Simulation summary

When a sheet of SiC (R3m) (1 layer) is calculated with HISS, the electron affinity χ is 2.05 eV. Experimentally, SiC (6H, P63mc) has an electron affinity of 3.7 eV (300 K).
When the (110) surface plane of BaMgGe (P2$_{1}$3) (slab thickness = 15.3 Å) is calculated with r2SCAN+D3(BJ)-ATM, the electron affinity χ is 2.08 eV.
When the (11-20) surface of MnNiF6 (R-3) (4.9 Å film) is calculated with HSE06, the electron affinity χ is 7.62 eV.
We ran vdW-DF2 on the (11-20) surface of BaAgBi (P-6m2) (4.9 Å film) and found that its electron affinity χ is 3.41 eV.